Compound, Space group, System, Functional, Remark, Result
tetragonal Sr₃Ga₂O₆, I4/mmm, -, DFT-PBEsol, -, E_f -2.49 eV atom⁻¹
CdZn3Se3Te, Pmm2, -1.2% uniaxial strain along [010], DFT (r2SCAN), without LO-TO splitting, highest Γ-point phonon frequency 223 cm-1
tetragonal CaRh₂GeP, I4mm, -, DFT-PBEsol, -, DOS within ~0.2 eV of EF 0.509 states/eV per atom; Hill-averaged shear modulus GH 68.13 GPa; aggregate Young's modulus Y (VRH) 173.8 GPa; C11 218.5 GPa; C12 87.12 GPa; C13 92.33 GPa
orthorhombic Ti₃MoSi₂, Fmm2, "ε_[010] = +1%, uniaxial", hybrid DFT (HSE06), without LO-TO splitting, highest Γ-point phonon frequency 473 cm-1
tetragonal Ga₂AlAs₃, I4̄m2, pressurized to 1 GPa, DFT (r2SCAN), doubtful: two programs disagree under PBEsol, phonon thermal conductivity along the c-axis at 300 K 31.09 W/m-K
tetragonal Zr₂TiNi, P4/mmm, -, DFT (r2SCAN), -, basal-plane ρλ 10.69 10⁻¹⁶ Ω m²; out-of-plane (c-axis) ρλ product 12.20 10⁻¹⁶ Ω m²
CaRuSn, P4/nmm, -, PET-OMat-S (machine-learned potential), -, Hill-averaged shear modulus GH 26.16 GPa; aggregate Young's modulus Y (VRH) 67.84 GPa; C11 123.4 GPa; C12 44.34 GPa; C13 25.96 GPa; C33 79.09 GPa
tetragonal Mo₂AlRh, I4/mmm, -, hybrid DFT (HSE06), -, V/N 14.5 Å^3/atom
orthorhombic BeHg₄STe₄, Imm2, -, DFT (r2SCAN), -, V/N 30.6 Å^3/atom
orthorhombic S, C222₁, (001)-plane biaxial strain: -0.75%, DD-RSH-CAM, -, calculated lowest direct bandgap 3.496 eV
hexagonal Ba₂Mg₂Sb₂O, P6₃/mmc, -, DFT (r2SCAN), -, cell length a 4.790 angstrom; lattice parameter c 20.21 angstrom; crystallographic density Dx 4.820 g cm⁻³; nearest-neighbor distance averaged over all atoms 2.571 angstrom
tetragonal SrYNO, P4/mmm, -, hybrid DFT (HSE06), -, E_f -2.18 eV atom⁻¹
trigonal Cd₂Zn₂SSe₃, P3m1, -, DFT (r2SCAN), -, "lowest zone-center optical phonon frequency (negative if imaginary) 29.04 cm-1; directionally averaged lattice thermal conductivity κL at 300 K 5.712 W/m-K; κL (⊥ c, 300 K) 6.513 W/m-K; phonon thermal conductivity along the c-axis at 300 K 4.110 W/m-K; directionally averaged lattice thermal conductivity at 300 K without isotope scattering 5.906 W/m-K"
AuCl, Cmme, -, rVV10, -, V/N 25.2 Å^3/atom
L12 Ni₃Ge, Pm3̄m, "ε_[111] = +1.6%, uniaxial", DFT (r2SCAN), without LO-TO splitting, highest Γ-point phonon frequency 298 cm-1
monoclinic Ca₂HfZrSb₄, P2/m, -, hybrid DFT (HSE06), -, E_f -0.91 eV atom⁻¹
tetragonal MgSe, P4₂/mnm, "(100) in-plane biaxial strain of +1.6%, no out-of-plane cell relaxation", r2SCAN+D3(BJ), without LO-TO splitting, highest Γ-point phonon frequency 309 cm-1
tetragonal YTi₂N₃, I4/mmm, -, DFT-PBEsol, -, V/N 11.0 Å^3/atom
rhombohedral AuSbF₆, R3̄, -, HISS, -, CBM effective mass 0.60 m₀
monoclinic LiCdInSe₃, Cm, "(001) in-plane biaxial strain of +2.4%, no out-of-plane cell relaxation", DFT-PBEsol, doubtful, total (electronic + ionic) dielectric constant 10.3
Ta2Nb2V2AsP5, Cm, -, SevenNet-0 (machine-learned potential), -, V/N 15.5 Å^3/atom
LaInSi2, P-3m1, -, DFT (LDA), -, E_f -0.43 eV atom⁻¹
TiAl3-type VPt₃, -, (100)-plane biaxial strain: +1%, MEAM (force field), -, strain energy 2.934 meV/atom; half-trace of the in-plane stress tensor (compression negative) 3.183 GPa
tetragonal YLu₅Ru₄In₂, I4/mmm, -, DFT (r2SCAN), -, calculated Eg 0.00 eV
rhombohedral Hf₂NbSe₆, R3̄, -, HSE06+D3(BJ), -, V/N 22.2 Å^3/atom
orthorhombic HfSn₃O₈, Pmmm, -, GW (G₀W₀@r2SCAN), -, calculated Eg 3.60 eV
tetragonal CaAgPtGe₂, I4̄m2, -, DFT-PBEsol, -, room-temperature resistivity 29.7 uOhm cm
rhombohedral KLi₂Sb, R3̄m, -, DFT (LDA), -, E_f -0.62 eV atom⁻¹
tetragonal MgNiO₂, I4₁/amd, "(001) in-plane biaxial strain of +2%, no out-of-plane cell relaxation", hybrid DFT (HSE06), not the ground state, max. atomic spin moment ms 1.752 Bohr magnetons; strain energy 9.648 meV/atom; half-trace of the in-plane stress tensor (compression negative) 7.919 GPa
Sr8Pt2PdAu, P-1, -, MACE-MPA-0 (machine-learned potential), -, transverse sound velocity vt of the polycrystalline aggregate 1.276 km/s; Debye temperature from elastic wave velocities 123.0 K
tetragonal SmAg₂In, I4/mmm, -, LDA (VWN), -, DOS within ~0.4 eV of EF 2.632 states/eV per atom; max. atomic spin moment ms 5.590 Bohr magnetons
monoclinic K₂CrOCl₅, Cm, -, PBEsol+SOC, -, max. atomic spin moment ms 1.072 Bohr magnetons; largest single-atom μ_orb (magnitude) 0.014 Bohr magnetons